Computed values

| Crystal | System | Functional | Remark | d(Cl–Al) of the new bond in the product [Å] |
|---|---|---|---|---|
| fluorinated α-Al2O3(0001) with 10.2 F/nm² | ligand transfer F* + SiCl(CH3)3 → Cl* + SiF(CH3)3, which hands Cl to a top Al atom (originally bonded to 2 O and 2 F), 1.37 nm² slab cell | r2SCAN+rVV10 | the starting site has a lower form | 2.06 |
| amorphous AlOF (a-AlOF) | ligand transfer F* + CCl4 → Cl* + CFCl3, which hands Cl to a top Al atom (originally bonded to 4 F and 2 O), 1.39 nm² slab cell | r2SCAN+rVV10 | one site of one small amorphous model; the starting site has a lower form | 2.60 |